First-principles data

Mo<sub>3</sub>NZn<sub>2</sub> (space group P4<sub>1</sub>32) was studied in DFT-r2SCAN, where its lattice constant a equals 6.770 Å.

La2Pd2Au3 (space group C2/m) was studied in DFT-r2SCAN, where its lattice constant a equals 10.07 Å, its lattice constant b equals 4.398 Å and its lattice constant c equals 7.281 Å.

Gallium incorporated on the aluminum sublattice (6-fold site) in Al<sub>7</sub>Ca<sub>3</sub>Mg<sub>2</sub> (space group C2/m) (1/21 substitution) was studied in DFT-PBEsol, where its lattice constant a equals 9.789 Å, its lattice constant b equals 5.651 Å, its lattice constant c equals 9.695 Å, its mean distance from the doped site to its 6 nearest neighbours equals 2.764 Å and its change in volume per atom equals -0.206 %.

Cu<sub>2</sub>MgSnTe<sub>4</sub> (space group P-42m) was studied in DFT-r2SCAN, where its lattice constant a equals 6.220 Å and its lattice constant c equals 6.196 Å.

Experimentally, Al12Re (Im-3) has a = 7.527 Å (WAl12 type). Al<sub>12</sub>Re (space group Im-3) was studied in DFT-r2SCAN, where its lattice constant a equals 7.481 Å.

In4Al2P5As (space group Pmm2) was studied in DFT-r2SCAN, where its lattice constant a equals 4.089 Å, its lattice constant b equals 4.089 Å and its lattice constant c equals 17.40 Å.

PdSbSr (space group I4<sub>1</sub>md) was studied in DFT-r2SCAN, where its lattice constant a equals 4.539 Å, its lattice constant c equals 15.81 Å, its density equals 6.437 g/cm³, its mean distance to the nearest neighbour equals 2.907 Å and its shortest distance between two atoms equals 2.627 Å.

Aluminum incorporated on the cobalt sublattice in CoV (space group Pm-3m) (1/16 substitution) was studied in DFT-r2SCAN, where its lattice constant a equals 2.900 Å, its mean distance from the doped site to its 8 nearest neighbours equals 2.585 Å and its change in volume per atom equals 1.125 %.